{"compound": "orthorhombic GeTeO4", "space_group": "No. 65", "method": "MACE-MPA-0+D3(BJ) (machine-learned potential)", "formation energy [eV/atom]": -1.38}
{"compound": "rhombohedral Li4AgCl5", "space_group": "No. 166", "method": "r²SCAN+D3(BJ)", "remark": "doubtful: it includes the strain energy of another functional's geometry", "formation energy [eV/atom]": -1.83}
{"compound": "trigonal Y2InGaSe6", "space_group": "No. 164", "method": "PET-MAD-S 1.6 (machine-learned potential)", "formation energy [eV/atom]": -1.03}
{"compound": "monoclinic Mo3Ru3P2", "space_group": "No. 6", "method": "GGA-PBEsol", "formation energy [eV/atom]": -0.17}
{"compound": "cubic perovskite lead hafnate", "system": "Pmmm initial structure", "method": "MACE-MPA-0 (machine-learned potential)", "formation energy [eV/atom]": -2.71}
{"compound": "Ba3LaTaAl3O12", "space_group": "Amm2", "method": "GGA-PBEsol", "formation energy [eV/atom]": -3.04}
{"compound": "trigonal Ca3O2Se", "space_group": "No. 164", "method": "LAK", "formation energy [eV/atom]": -2.71}
{"compound": "WN", "space_group": "P63mc", "observed": "WN (δ, WC-type, P-6m2): formation enthalpy = -24.5 kJ/mol, or -0.127 eV/atom (298 K)", "method": "GGA-PBEsol", "formation energy [eV/atom]": -0.21}